Computed values

| Formula | Space group | System | Functional | Result |
|---|---|---|---|---|
| GdAuAl4Ge2 | R-3m | - | r2SCAN meta-GGA | density of states within about 0.2 eV of the Fermi level 0.192 states/eV per atom; spin polarisation near the Fermi level 5.38 %; largest spin moment on one atom 7.136 μB |
| Al4N3P | R3m | - | HSE06 hybrid DFT | density of states within about 0.2 eV of the Fermi level 0.067 states/eV per atom |
| monoclinic Pd7Ti2 | C2/m | in the unit cell of Ti2Ni7 | v2-sregTM | density of states within about 0.2 eV of the Fermi level 0.679 states/eV per atom |
| Pt6InSb | P4/mmm | on the lattice of Ni6InSb | DFT (PBEsol) | density of states within about 0.2 eV of the Fermi level 0.269 states/eV per atom |